{"compound": "4H-SiC", "space_group": "P63mc", "system": "P on Si's site next to vanadium (V, which isn't a vacancy) on Si's site, 4H polytype, charge +1, spin 1/2, on the quasi-cubic site of Si and the quasi-cubic site of Si, about C1 symmetry, nucleus: Si with 4 C at 1.88 to 1.89 Å, 3.06 Å from the atom with the most spin", "method": "DD-PBE0 on HSE06 geometries", "remark": "the isotropic part lacks core polarization", "A_iso(²⁹Si) [MHz]": -33.2, "anisotropic ²⁹Si hyperfine constant b (A∥ = a + 2b) [MHz]": -1.91}
{"compound": "ordered Ga₀.₈₇₅Al₀.₁₂₅As", "space_group": "No. 216", "system": "W replacing Ga, ordered alloy, Wyckoff position 4a, coordinated by 4 As at an average distance of 2.46 Å", "method": "DD-RSH-CAM", "nearest-neighbour distance d_NN of W (neighbour: As), charge +1 [Å]": 2.45, "W off-site displacement, q = +1 [Å]": 0.05, "nearest-neighbour distance d_NN of W (neighbour: As), charge 0 [Å]": 2.47, "W off-site displacement, q = 0 [Å]": 0.10, "nearest-neighbour distance d_NN of W (neighbour: As), charge -1 [Å]": 2.41, "W off-site displacement, q = -1 [Å]": 0.02}
{"compound": "amorphous Ga-Zn oxide (Ga:Zn = 1:5)", "system": "Zn atom (with a share of the trapped electrons; neighbours O at 1.94, 2.04 and 2.08 Å; nearest metal Zn at 2.40 Å; 4.01 Å from the defect) at interstitial H (charge -1; as a hydroxyl; nearest metals Zn at 2.3 Å, Zn at 2.3 Å, Ga at 2.4 Å, Zn at 2.4 Å and Zn at 2.6 Å)", "method": "DFT-r2SCAN", "remark": "such values missed their lab check; a learned potential made the glass; it may ionize in a larger cell; metals trap two of the electrons, and in HSE06 such forms are almost never as stable as charge +1", "zinc-67 quadrupolar coupling C_Q [MHz]": -16.5, "electric field gradient asymmetry parameter": 0.47}
{"compound": "gas-phase ligand exchange Sc(Me-amd)Cp2 + SiH2Cl2 → ScCp2Cl + SiH2ClN(C(CH3)(NCH3))(CH3)", "system": "Me-amd: N,N'-dimethylacetamidinate", "method": "ωB97M-V//ωB97X-D3(BJ)", "remark": "not checked against measurements", "enthalpy change at 298 K from the separated reactants to the singlet activated complex of step 2 of 2 [kJ mol⁻¹]": 9.0}
{"compound": "water-solvated [Sn(H₂PO₄)₂(H₂O)] complex", "system": "distorted trigonal pyramidal, singlet, ligand bound by 2 phosphoryl O, protonated at phosphoryl O ×4; ligand, in any protonation state: phosphate", "method": "B3LYP-D4/C-PCM with no outer waters", "bond distance d(O–H) for the H with the most positive atomic charge [Å]": 0.974, "zero-point energy [kJ mol⁻¹]": 269.3, "CN of Sn": 3}
{"compound": "rock-salt MgO", "system": "pair made of Ti replacing Mg and an O-site vacancy, charge -1, spin 3/2, about C4v symmetry, nucleus: Ti with 5 O at 2.23 to 2.36 Å, part of the defect and with the most spin", "method": "r²SCAN on HSE06 geometries", "remark": "transition-metal guests' couplings missed their lab check; the orbital term is left out, and may be large; in a test radical the isotropic part was over 25% off the all-electron value", "⁴⁷Ti anisotropic hyperfine coupling b (A∥ = a + 2b) [MHz]": 0.95}
{"compound": "H adsorbed on clean GaN(10-10), coverage 8.1 nm⁻²", "system": "0.99 nm² surface cell", "method": "HSE06//r²SCAN+rVV10", "surface-modification-induced change in vacuum level relative to the electrostatic potential at the slab center [eV]": 0.02}
{"compound": "Ag_n cluster (n = 3) adsorbed on a 1T-phase SnS₂ monolayer", "system": "lowest-energy isomer identified, without surface reaction", "method": "DFT-PBEsol", "remark": "the same calculation in r2SCAN+rVV10 missed its lab check", "average adatom–adatom binding energy per atom of the cluster, isolated-adatom reference (positive = attractive) [eV]": 0.08, "ΔE for detaching one adatom to infinite separation on the surface [eV]": 0.65, "E/atom above the bulk metal [eV]": 1.07, "binding energy per atom relative to free atoms (positive = bound) [eV]": 2.02}
{"compound": "an O vacancy near the interface of HfSiO4 on Si(001)", "system": "4.0 Å into the amorphous HfSiO4 from interface 1, the upper (001) face of Si against HfSiO4, at a site bonded to 2 Hf + 1 Si", "method": "DFT-HSE06", "remark": "one site in one model; the defect moves or rebonds away from this site", "net spin moment, q = +2 [μ_B]": 0.00, "shortest Hf-Hf distance across the vacancy in charge state +2 [Å]": 3.30}
{"compound": "pristine copper (100) substrate", "system": "surface Cu atom (bonded to 8 Cu, and to Si of the adsorbate; level with the adsorbate-free surface's top heavy atom) beside reacted SiHCl3 (split into Cl2HSi (on Cu) and Cl (on Cu)), θ = 0.99 nm⁻²", "method": "r²SCAN ΔSCF on r²SCAN+rVV10 geometries", "remark": "its lab check passed, but had no case like this; other products may be lower", "E_B(Cu 2p3/2) (E_F = 0, calibrated to one experimental line) [eV]": 932.89, "Cu 2p3/2 chemical shift referenced to the substrate's own Cu 2p3/2 line [eV]": 0.09, "initial-state contribution to the Cu 2p3/2 core-level shift relative to the substrate peak [eV]": -0.01, "final-state (screening) contribution to the Cu 2p3/2 binding energy shift from the substrate line [eV]": 0.10}
{"compound": "bare rutile GeO₂(110) slab", "system": "etch step *OH + *OH → *O + H2O(g) (H2O forming from OH and a neighbouring OH; once the site has reacted with 2 HCl), 1.07 nm² surface cell", "method": "r²SCAN+rVV10", "remark": "sensitive to the slab's thickness; the initial surface may have a lower form", "highest occupied orbital energy of the initial slab on the absolute vacuum scale [eV]": -8.12, "slab LUMO energy vs. vacuum before the reaction step [eV]": -5.77}
{"compound": "reaction Cr(CO)₅(PH₃)⁺(g) → Cr(CO)₄(PH₃)⁺(g) + CO(g)", "method": "ωB97M-V//ωB97X-D3(BJ)", "remark": "not checked against measurements; far from the other functionals; the double hybrid and the other functionals disagree; a ground state's spin is unsure", "dissociation energy D_0 [eV]": 1.15}
{"compound": "Ir(hfac)(CO)2 adsorbed on Ir(211) precovered with 7.7 O per nm²", "system": "1.82 nm² cell, hfac: hexafluoroacetylacetonate", "method": "r²SCAN+rVV10//rev-vdW-DF2", "remark": "the same calculation in rev-vdW-DF2 missed its lab check on clean surfaces; an adsorbed state may be short-lived; it binds differently on the clean surface", "coverage-induced change in adsorption energy from the clean surface (positive if weaker) [eV]": 3.00}
{"compound": "As_Si substitutional defect at the coincidence-site interface of tetragonal-phase MoSi₂(110) and N-terminated TiN(111)", "system": "1 solute per 0.71 nm², 4:9 surface unit cell match, twist angle 0.1°, TiN strain 0.9% and 0.6%", "method": "RPBE", "remark": "not checked against measurements; an idealized interface, with no sites tried inside the TiN", "minimum segregation energy over all sites, relative to a substitutional site in bulk MoSi₂ (negative if bound) [eV]": -0.91}
{"compound": "PdSi", "space_group": "Pnma", "system": "free-standing 1.38 nm thick (010) film, 8 atomic layers, 300 K, current along [001]", "method": "PBEsol + non-self-consistent spin-orbit coupling on rescaled r²SCAN geometries", "remark": "not checked against measurements", "ballistic-limit G/W [G₀/nm]": 5.39, "G_ballistic/A [×10¹⁵ S/m²]": 0.305, "Sharvin conductance per unit area relative to the bulk value": 0.659, "ratio of electrical conductivity to that of the bulk for a common constant relaxation time": 0.343}
{"compound": "an N vacancy near the interface of SiO2 on the polar faces of Al0.25Ga0.75N", "system": "3.9 Å into the Al0.25Ga0.75N from interface 1, the metal face, (0001), of Al0.25Ga0.75N against SiO2, at a site bonded to 2 Al + 2 Ga", "method": "DFT-HSE06", "remark": "one site in one model", "net spin moment, q = -1 [μ_B]": 0.00, "shortest Al-Ga distance across the vacancy in charge state -1 [Å]": 2.80}
{"compound": "amorphous Al₂O₃ on single-layer MoS₂", "system": "S atom (bonded to 3 Mo at 2.35 to 2.36 Å; 3.1 Å from the defect's centre; 1.5 Å into the monolayer MoS2 from the other interface) at an S vacancy (charge 0; 1.6 Å into the monolayer MoS2 from the interface) in a stack", "method": "HSE06 ΔSCF on HSE06+D3(BJ) geometries", "remark": "atoms' shifts narrowly missed their lab check; one small model of the interface", "S 2p core-level shift vs. the average line in pristine monolayer MoS₂ [eV]": 0.04}
{"compound": "amorphous oxide with a metal composition of In:Ga:Zn = 2:1:3", "system": "36 Zn atoms, defect-free quenched configuration #3", "method": "DFT-r2SCAN", "remark": "not checked against measurements; a learned potential made the glass", "site-to-site standard deviation of the initial-state zinc 1s core-level shift [eV]": 0.30, "most negative initial-state Zn 1s XPS chemical shift from the mean binding energy [eV]": -0.89, "highest initial-state Zn 1s binding energy minus the mean for the same atoms [eV]": 0.81}
{"compound": "Pca2_1 Hf₀.₅Zr₀.₅O₂(111) ferroelectric capacitor with Pt(111) electrodes under short-circuit boundary conditions", "system": "8 cation planes in the ordered alloy film, lattice mismatch taken up by straining the fcc platinum, sharp-interface monodomain model, polarization relative to the cubic fluorite parent", "method": "TASK on r²SCAN+rVV10 geometries", "remark": "the same calculation in r2SCAN+rVV10 missed its lab check; an electrode reconstructed; includes any change in the interface's bonding", "change in electron Schottky barrier height on polarization reversal (P away from minus toward the electrode) [eV]": 0.05}
{"compound": "Si (Fd-3m) with V on 1.56% of the Si sites (7.7×10²⁰ cm⁻³)", "system": "periodic array of neutral dopants, at the undoped r2SCAN lattice, site symmetry -43m", "method": "DFT-r2SCAN", "remark": "not checked against measurements", "average distance from V to its nearest neighbors [Å]": 2.448, "V off-center displacement [Å]": 0.00, "net magnetic moment per dopant [μ_B]": 2.54, "avg. NN bond length of the replaced host atom (undoped) [Å]": 2.357}
{"compound": "pristine aluminum (111) substrate", "system": "adsorbed product of the step TaCl5 → TaCl4* + Cl*, θ = 0.91 nm⁻²", "method": "r²SCAN on r²SCAN+rVV10 geometries", "remark": "the product may have lower forms", "WF after adsorption [eV]": 4.98}
{"compound": "breaking of the Si-O bond in a cluster model of SiO₂, Si(OH)F₂-OSiH₃, on reaction with H₃PO₄ in the aqueous phase", "system": "no explicit water beyond the model, etchant concentration 1 mol·L⁻¹, associative mechanism", "method": "ωB97M-V/SMD//B3LYP-D4", "remark": "this method missed its lab check", "ΔG‡(25 °C, largest rise from reactants or any earlier minimum) [kJ mol⁻¹]": 54.4, "log10 of the per-bond transition state theory rate in s⁻¹ at 25 °C in 1 M etchant": 3.3, "log10 of the dilute-limit bimolecular TST rate constant per bond in M⁻¹ s⁻¹ at 25 °C": 3.3}
{"compound": "clean (110) surface of In₀.₅Ga₀.₅As", "system": "O atom (bonded to C, and to Ga of the surface; accepting an H bond from O) of intact adsorbed hexafluoroacetylacetone (enol), θ = 0.69 nm⁻²", "method": "r²SCAN ΔSCF on r²SCAN+rVV10 geometries", "remark": "not checked against measurements; the alloy is an ordered stand-in", "O 1s CLBE shift referenced to the O bonded to C in the free Hhfac molecule [eV]": -2.62, "initial-state part of the O 1s shift (relative to O bonded to C in gaseous Hhfac) [eV]": -0.70, "final-state shift ΔE_f of the O 1s level relative to O bonded to C in gaseous 1,1,1,5,5,5-hexafluoro-2,4-pentanedione [eV]": -1.92}
{"compound": "encounter complex of SiH(CH₃)₃ and GeH₂ preceding the gas-phase insertion that yields CH₃GeH₂SiH(CH₃)CH₃", "system": "singlet state", "method": "ωB97X-D3(BJ)", "entropy relative to the separated reactants at 298 K and 1 bar [J/(mol K)]": -130.5, "H–Ge distance for the extra bond between the two reactants [Å]": 1.80, "Mayer bond index of the additional H–Ge bond joining the two reactants": 0.32, "q_Hirshfeld (first reactant fragment) [e]": 0.16}
{"compound": "SiHCl₃* → SiHCl₂* + Cl* step on a NiSi(111) slab with Ni/Si termination and 1.3 iPr-amd per nm² already adsorbed", "system": "1.54 nm² cell, iPr-amd: N,N'-diisopropylacetamidinate", "method": "rev-vdW-DF2", "remark": "this method missed its lab check on clean surfaces' barriers; a lower path, on which other bonds change too, may exist; the clean surface was searched harder than the layer; the clean surface's cell may differ in width", "TS energy shift, covered minus clean surface, gas-referenced [eV]": 0.40}
{"compound": "nickel silicide Ni₃Si", "space_group": "No. 221", "system": "dissolved Fe, rich limits from the elemental reference phases or the onset of spontaneous vacancy formation, neglecting secondary compound phases", "method": "DFT-r2SCAN", "remark": "this method missed its lab check; this route is in doubt", "activation energy for Ni-vacancy-mediated diffusion at equilibrium under Ni-rich conditions, referenced to the most stable site [eV]": 3.29, "equilibrium activation energy for diffusion by the Ni vacancy mechanism, relative to its most stable site (Si-rich limit) [eV]": 2.07}
{"compound": "Zn₂SnO₄ (P₄₁₂₂):Mo_Sn 25%, 3.1×10²¹ cm⁻³", "system": "periodic dopants in the neutral charge state, lattice vectors of the r2SCAN-relaxed undoped host, spin-orbit effects omitted", "method": "DFT-r2SCAN", "remark": "not checked against measurements", "average minority-spin Mo d-level energy in the conduction band above the valence-band edge [eV]": 4.01, "bottom of the minority-spin Mo d level in the conduction band above the valence band edge [eV]": 3.33, "upper band edge of the Mo d level (minority spin) in the CB above the VB edge [eV]": 4.70, "occupancy of the minority-spin Mo d level in the conduction band [%]": 0.0, "percentage of the minority-spin Mo d level in the conduction band residing on the Mo atom [%]": 73}
{"compound": "CH₃CH₂CHC* → CH₃CHCHC* + H* on Al/Cu-terminated θ-CuAl₂(101)", "method": "harmonic transition-state theory on optB88-vdW//rev-vdW-DF2", "remark": "the same calculation in rev-vdW-DF2 missed its lab check on barriers", "base-10 logarithm of the forward reaction rate constant in s⁻¹ at 200 °C": 2.3, "base-10 logarithm of the forward reaction rate constant in s⁻¹ at 300 °C": 4.2, "base-10 logarithm of the forward reaction rate constant in s⁻¹ at 400 °C": 5.5, "log10(k_rev/s⁻¹) at 300 °C, per site at unit coverages": 6.6}
{"compound": "the reaction CoH(PF3)4* → CoH(PF3)3* + PF3* on Co/Si-terminated CoSi(100) precovered with 20.5 Co per nm²", "system": "1.56 nm² cell", "method": "harmonic transition-state theory on r²SCAN+rVV10//rev-vdW-DF2", "remark": "the same calculation in rev-vdW-DF2 missed its lab check on clean surfaces' barriers; the energy of spin polarization is rev-vdW-DF2's; it may split as it lands; the path may rise further; only an estimate, as no saddle converged; the slab's lower magnetic state isn't used; may be too fast, as any rise to the separated fragments isn't counted; further bonds break past the saddle", "base-10 logarithm of the forward reaction rate constant in s⁻¹ at 200 °C": 8.9, "base-10 logarithm of the forward reaction rate constant in s⁻¹ at 300 °C": 9.6, "base-10 logarithm of the forward reaction rate constant in s⁻¹ at 400 °C": 10.1}
{"compound": "Ru(OH)F₄ + H₂O → Ru(OH)₂F₃ + HF (gas-phase protonolysis)", "method": "PW6B95-D3(BJ)//ωB97X-D3(BJ)", "remark": "the same calculation in ωB97M-V missed its lab check on transition metals' reaction enthalpies", "ΔH_rxn at 298 K [kJ mol⁻¹]": -27.2}
{"compound": "sphalerite-type ZnO with Na and Ga occupying 8.33% and 8.33% of the cation sublattice, respectively", "system": "unstressed, disorder represented by a single Zn₄₀Na₄Ga₄O₄₈ quasirandom cell", "method": "HSE06 on r²SCAN+rVV10 geometries", "remark": "this method missed its lab check", "calculated band gap E_g (counting any defect levels) [eV]": 2.18}
{"compound": "monoclinic ZrO₂", "system": "pair made of Mg replacing Zr and Ta replacing Zr, charge -2, spin 1/2, about C1 symmetry, nucleus: Zr with 7 O at 2.06 to 2.28 Å, 3.45 Å from the atom with the most spin", "method": "DD-PBE0 on HSE06 geometries", "remark": "not checked against measurements", "quadrupolar coupling constant of ⁹¹Zr [MHz]": -23.3}